DFT results

## OH/H-terminated AlN(10-10) (one OH on each surface Al, one H on each surface N), those unreacted N-H bonds that were held in place (5 per cell) around the step O-H* + HfCl4 → O-HfCl3* + HCl, 0.9 nm² cell
finite-field PBEsol results
remark: not checked against measurements; the product may have lower forms; each bond is taken as a local mode
total IR int. of their str. modes (after step, out-of-plane E-field): 131 km/mol

## (101)-oriented alpha-cristobalite SiO2 with 4.9 Q3 Si-OH surface sites per nm², those unreacted O-H bonds that were held in place (4 per cell) around the step Ru(chd)(CO)3 → Ru(chd)(CO)2* + CO (chd = 1,3-cyclohexadiene), 1.6 nm² cell
finite-field PBEsol results
remark: not checked against measurements; the product may have lower forms; each bond is taken as a local mode
total IR int. of their str. modes (after step, out-of-plane E-field): 26 km/mol